Within r2SCAN+SOC, ScTi₃ [P6₃/mmc, No. 194] is found to have an electronic density of states near the Fermi level (within about 0.2 eV) of 0.939 states/eV per atom. AsZn₂ [P4/nmm, No. 129] was studied in rev-vdW-DF2, where its electronic density of states near the Fermi level (within about 0.2 eV) equals 0.324 states/eV per atom.